DFT results

reaction Ni(CH2CHCH2)(Cp)* → Ni(CH2CHCH2)* + (Cp)* on Ni/Si-terminated NiSi(111) precovered with 2.6 N(CH3)2 per nm², simulation cell of 1.16 nm² in the surface plane
functional: rev-vdW-DF2
remark: the barrier may be too high, as the path starts above the reactants' lowest state; the layer rearranges into a higher form than its reference, and a lower one may exist
d$_{TS}$(Ni-C), breaking bond: 2.81 Å
magnitude of the imaginary frequency at the transition state in the rigid-slab approximation: 41 1/cm
q$_{Bader}$(ads) at the TS: -1.04 e
zero-point energy correction to the forward activation energy: -0.03 eV

the reaction Ni(C2H5)Cl* → NiCl* + C2H5* on Al-terminated NiAl(100)
functional: rev-vdW-DF2
d$_{TS}$(Ni-C), breaking bond: 3.43 Å
magnitude of the imaginary frequency at the transition state in the rigid-slab approximation: 99 1/cm
q$_{Bader}$(ads) at the TS: -2.80 e
zero-point energy correction to the forward activation energy: -0.04 eV